DFT results

With LDA, we obtain for pyrite-type SnO2 in Pa-3 (+0.75% shear strain between [110] and [001]) a calculated electronic band gap of 1.06 eV. Experiment gives unstrained SnO2 (P42/mnm) a band gap of 3.54 eV.

Calculations on Nb$_{8}$Ni$_{3}$Ru in C2/m ((001) plane strained biaxially by -3%, remaining dimensions unchanged) with HSE06 yield a calculated electronic band gap of 0.00 eV.